First-principles data

r²SCAN+rVV10 run on Bi3MnSe6 (R3) finished: maximum ρλ over the transport axes = 77.7 ×10⁻¹⁶ Ω m², current spin polarisation P = 100 %
r²SCAN run on Zr6CoSi2 (P-62m, no. 189) finished: maximum ρλ over the transport axes = 19.1 ×10⁻¹⁶ Ω m²
r²SCAN run on ScZnGa6 (Cmmm, no. 65) finished: maximum ρλ over the transport axes = 14.3 ×10⁻¹⁶ Ω m²
r²SCAN run on SrNiZn (C2/m, no. 12) finished: maximum ρλ over the transport axes = 27.5 ×10⁻¹⁶ Ω m²
r²SCAN run on CaLa2Mg5 (I4/mmm, no. 139) finished: maximum ρλ over the transport axes = 28.7 ×10⁻¹⁶ Ω m², current spin polarisation P = -4 %
r²SCAN+rVV10 run on PbIrBr6 (C2/m) finished: maximum ρλ over the transport axes = 270 ×10⁻¹⁶ Ω m²
r²SCAN run on NbWIr2 (P4/mmm, no. 123) finished: maximum ρλ over the transport axes = 7.60 ×10⁻¹⁶ Ω m²
r²SCAN run on Ta8Rh (I4/mmm, no. 139) finished: maximum ρλ over the transport axes = 14.9 ×10⁻¹⁶ Ω m²
r²SCAN run on Li3MnNp3Se8 (R-3m, no. 166) finished: maximum ρλ over the transport axes = 166 ×10⁻¹⁶ Ω m², current spin polarisation P = 100 %
r²SCAN run on ScPdIn5 (P4/mmm, no. 123) finished: maximum ρλ over the transport axes = 27.2 ×10⁻¹⁶ Ω m²
r²SCAN run on SrAuSi2 (P21/m, no. 11) finished: maximum ρλ over the transport axes = 136 ×10⁻¹⁶ Ω m²
r²SCAN run on ordered BaIn0.5Ga1.5 (Cm, no. 8) finished: maximum ρλ over the transport axes = 82.9 ×10⁻¹⁶ Ω m²
r²SCAN run on ordered Ba0.5Sr0.5CaIn (P-3m1, no. 164) finished: maximum ρλ over the transport axes = 40.8 ×10⁻¹⁶ Ω m², current spin polarisation P = -30 %
r²SCAN run on LaNiPt (P-6m2, no. 187) finished: maximum ρλ over the transport axes = 29.4 ×10⁻¹⁶ Ω m²
r²SCAN+rVV10 run on RbHgTe (Imm2, no. 44) finished: maximum ρλ over the transport axes = 949 ×10⁻¹⁶ Ω m²
r²SCAN run on BaAg5Cd (I-4m2, no. 119) finished: maximum ρλ over the transport axes = 20.1 ×10⁻¹⁶ Ω m²
r²SCAN run on LaIr2Si (I41/amd, no. 141) finished: maximum ρλ over the transport axes = 46.4 ×10⁻¹⁶ Ω m²
r²SCAN+rVV10 run on Pr9Sb5O5 (P4/n, no. 85) finished: maximum ρλ over the transport axes = 143 ×10⁻¹⁶ Ω m²
r²SCAN run on MnPd4Al3 (R-3m, no. 166) finished: maximum ρλ over the transport axes = 13.7 ×10⁻¹⁶ Ω m², current spin polarisation P = 22 %
r²SCAN run on Sc3Ir2 (P-3m1) finished: maximum ρλ over the transport axes = 20.1 ×10⁻¹⁶ Ω m²
r²SCAN run on Mg16ZrAl12 (R3m, no. 160) finished: maximum ρλ over the transport axes = 26.8 ×10⁻¹⁶ Ω m²
r²SCAN run on VWRhPt (Pmmm) finished: maximum ρλ over the transport axes = 9.39 ×10⁻¹⁶ Ω m²
r²SCAN run on ZrVGe (I4/mmm, no. 139) finished: maximum ρλ over the transport axes = 103 ×10⁻¹⁶ Ω m²
r²SCAN run on La7Ru2Ga2 (Imm2, no. 44) finished: maximum ρλ over the transport axes = 93.7 ×10⁻¹⁶ Ω m²